r²SCAN run on AlGaNb2O8 [Cm] finished: lowest optical phonon at the zone centre (negative if imaginary) = 117.0 cm⁻¹, mean electronic relative permittivity = 4.054, long-wavelength refractive index (mean over directions) = 2.013
GGA-PBEsol run on K3YNb2O8 [P-3m1] finished: formation energy = -2.6 eV/atom
optB88-vdW run on Ta2Mo2CN [No. 44] finished: density of states within about 0.2 eV of the Fermi level = 0.460 states/eV per atom
HISS run on B2 MnPd [No. 221], ε_biax = -1% in the (110) plane (remark: not the ground state) finished: density of states within about 0.2 eV of the Fermi level = 0.313 states/eV per atom, spin polarisation near the Fermi level = -13.78 %, largest spin moment on one atom = 4.547 μB, energy relative to the unstrained cell = 0.007 meV/atom, mean in-plane stress, positive in tension = -1.623 GPa [observed: unstrained MnPd (P4/mmm): ordered moment 4.4 μB (for Mn, neutron diffraction)]
GGA-PBEsol run on V3Mo3Sb2 [No. 155] finished: resistivity at 300 K = 28 μΩ cm
GGA-PBEsol run on CsRb3Se2 [No. 115] finished: hole mass (harmonic mean over directions) = 2.003 m_e, shear modulus (Hill average) = 6.39 GPa, Young's modulus (Hill average) = 16.79 GPa, elastic constant C11 = 23.29 GPa, elastic constant C12 = 12.11 GPa
HSE06 run on ZrTi2AgN [P4/mmm], +2% uniaxial strain along [110] (remark: without LO-TO splitting) finished: highest zone-center phonon = 619 cm-1
GGA-PBEsol run on Ba7SrO8 [P-6m2] finished: birefringence (extraordinary less ordinary index) = 0.056
HSE06+BSE run on chalcopyrite CuAlS2 [I-42d], +3% biaxial strain in the (110) plane finished: refractive index at 589 nm with excitons = 2.560 [observed: unstrained CuAlS2 (chalcopyrite, I-42d): refractive index 2.4]
LDA run on KAlSi [P-6m2] (remark: doubtful: it includes the strain energy of another functional's geometry) finished: formation energy = 0.0 eV/atom
LDA run on Ru2Ir2Co [No. 71] finished: magnetic moment = 0.1 μB/atom
r2SCAN+rVV10 run on NbCuNi6 [No. 65] finished: density of states within about 0.4 eV of the Fermi level = 1.164 states/eV per atom, energy of mixing from NbNi3 and CuNi3 in the I4/mmm structure = 69.45 meV/atom
HSE06 run on GaAl3PAs3 [No. 8] finished: calculated smallest direct gap = 2.379 eV
RPA@r2SCAN run on TaPt2 [No. 63] finished: formation energy = -0.8 eV/atom
optPBE-vdW run on Ba2Al3Si [No. 187] finished: formation energy = -0.4 eV/atom
PET-OMat-S (machine-learned potential) run on CdMg2S2Se [Imm2] (remark: without LO-TO splitting) finished: highest zone-center phonon = 325 cm-1